First-principles data

With r2SCAN+rVV10+SOC, we obtain for cadmium atom replacing tin in a free-standing 1T-SnS2 monolayer (remark: one charge is never the lowest in HSE06 (negative U); such values missed their lab check) an E(0/-) - E_VBM of 1.07 eV, an E_CBM - E(0/-) of 0.88 eV, an absolute (0/-1) transition level (vacuum level = 0) of -6.04 eV, an E(-/2-) - E_VBM of 1.69 eV, an E_CBM - E(-/2-) of 0.27 eV and an absolute (-1/-2) transition level (vacuum level = 0) of -5.42 eV. With r²SCAN, we obtain for an O atom (bonded to 1 In and 2 Zn; 3.10 Å from the defect) at an O vacancy holding two H (charge 0; as two H on metals; the missing O was bonded to 2 Ga and 1 Zn; nearest metals Zn at 1.7 Å, Ga at 2.0 Å, Ga at 2.7 Å, Zn at 2.8 Å and Zn at 3.5 Å) in low-density amorphous InGaZnO4 (5.24 g/cm³) (remark: such values missed their lab check; a learned potential made the glass; includes a lasting rearrangement of the glass) a ¹⁷O quadrupole coupling C_Q (eQV_zz/h) of 4.01 MHz and a quadrupole asymmetry parameter η of 0.63. With rev-vdW-DF2//r2SCAN+rVV10, we obtain for the reaction RuCp2 → C10H9Ru* + H* (by C-H scission; RuCp2 = bis(cyclopentadienyl)ruthenium) at a full inhibitor layer of ethanol (bound by EtOH → C2H5O* + ½ H2; 4.7 per nm²) on bare copper(111) (in-plane cell area 1.48 nm²) (remark: not checked against measurements; an unconfirmed saddle; the inhibitors move aside, over an unknown barrier) a saddle-point energy relative to the isolated reactants of 1.37 eV, a surface reaction barrier starting from the adsorbed state of 1.83 eV and an inhibitor-induced shift in transition-state energy (inhibited minus uninhibited surface, each at its best site) of 0.91 eV. Calculations on ZnO (P63mc) with H on 2.08% of the O sites (8.8×10²⁰ cm⁻³) (periodic array of neutral dopants, at the undoped r2SCAN lattice, site symmetry 3m, no spin-orbit coupling) with r²SCAN (remark: the same calculation in HSE06 missed its lab check; another form is close in energy, and other methods may prefer it) yield a ΔE_BM (pristine host, rigid-band model, equal electron density) of 1.176 eV, a m*_opt (undoped host, rigid bands, same electron concentration) of 0.437 m_e and an unscreened intraband plasma energy ħω_p of the dopant-free host with the Fermi level rigidly shifted to the same electron density of 1.67 eV. With rev-vdW-DF2, we obtain for the surface reaction Ru(cyclo[CCHCHCHCHCH])(chd)(ads) → Ru(chd)(ads) + cyclo[CCHCHCHCHCH](ads) on Ru(0001) (chd: 1,3-cyclohexadiene) (remark: this method missed its lab check) an activation energy (E_a) relative to the adsorbed reactant state of 0.53 eV. With r²SCAN, we obtain for cleavage fracture on (210) planes in aluminium in No. 225 (split where the atomic layer spacing is 0.89 Å) an unrelaxed separation energy at an opening displacement of 1.4 Å of 1.561 J m-2, an unrelaxed separation energy at an opening displacement of 1.9 Å of 1.900 J m-2, an unrelaxed separation energy at an opening displacement of 2.6 Å of 2.185 J m-2, an unrelaxed separation energy at an opening displacement of 3.6 Å of 2.366 J m-2 and a decohesion energy for complete rigid separation of 2.440 J m-2. Calculations on the Sr + I system (two neutral atoms in free space) (lowest electronic state identified) with scalar-relativistic r2SCAN yield a splitting between the two lowest-energy electron configurations found (R = 1.1 Å) of 0.01 eV, a splitting between the two lowest-energy electron configurations found (R = 1.2 Å) of 0.86 eV, a splitting between the two lowest-energy electron configurations found (R = 1.3 Å) of 0.94 eV, a splitting between the two lowest-energy electron configurations found (R = 1.4 Å) of 0.15 eV, a splitting between the two lowest-energy electron configurations found (R = 1.5 Å) of 0.32 eV and a splitting between the two lowest-energy electron configurations found (R = 1.6 Å) of 0.36 eV. With r2SCAN with HSE06 band edges, we obtain for interstitial Ti in B4C in Cm (remark: a lower state may be missing; less sure for a partly filled d or f shell; an unsure finite-size correction; a charge may not be stable; the host's gap may be too narrow) an E(3+/2+) - E_VBM of 0.34 eV and an E_CBM - E(3+/2+) of 3.45 eV. With rev-vdW-DF2, we obtain for RhCp(CO)2 adsorbed on Si-terminated MnP-type RhSi(011) (axes b < a < c) (remark: some starts fell apart, so it may be short-lived) a shortest adsorbate-to-substrate Rh–Si bond distance of 2.37 Å, a shortest Rh(adsorbate)–Rh(surface) bond length of 2.83 Å, a shortest adsorbate-to-substrate C–Rh bond distance of 2.03 Å, a longest rhodium-carbon bond length in the adsorbate of 2.33 Å, a d_max(C-C) within the adsorbate of 1.44 Å and a longest carbon-oxygen bond length in the adsorbate of 1.19 Å. Calculations on an interstitial N2 in amorphous InGaZnO_x (In:Ga:Zn = 1:1:4) (E_F at the CBM, relative to N2 gas) with HSE (remark: a learned potential made the glass; not checked against measurements; without dispersion) yield a formation energy SD over void-adjacent sites (net charge 0) of 0.36 eV. With HSE06//r2SCAN+rVV10, we obtain for F-adsorbed GaN(10-10) (θ = 6.1 F/nm², initially adsorbate-free surface) (0.99 nm² slab cell) (remark: a rebuilt layer, which a real surface needn't reach) a change in the vacuum level from the unmodified surface, with potentials aligned deep in the slab of 1.91 eV. Calculations on the B interstitial in zinc-blende aluminium phosphide with r2SCAN with HSE06 band edges (remark: a lower state may be missing; an unsure finite-size correction) yield an E(3+/2+) - E_VBM of 0.43 eV and an E_CBM - E(3+/2+) of 1.85 eV.